Within r2SCAN, an extra Ag atom in amorphous Zn2SiO4 (charge +1, mean over cells' lowest sites) (remark: this method missed its lab check; a learned potential made the glass) is found to have a nearest-neighbor distance of Ag of 2.17 Å. Within r2SCAN, an extra Ag atom in porous organosilicate glass (SiCOH) with two methyl groups to three Si (charge 0, mean over cells' lowest sites) (remark: this method missed its lab check; the glass is a bond-switching model) is found to have a nearest-neighbor distance of Ag of 2.90 Å.